When intermetallic Ba6RhPt2 (No. 58) is calculated with r²SCAN, the net spin moment is 0.00 μ_B/atom.
When Sn2Sb2Te4S (No. 164) is calculated with HSE, the net spin moment is 0.00 μ_B/atom.
When MgFeGeO4 (Pnma) is calculated with r2SCAN+U, the net spin moment is 0.00 μ_B/atom.
When CdCu2SiTe2Se2 (No. 5) is calculated with r²SCAN, the net spin moment is 0.00 μ_B/atom.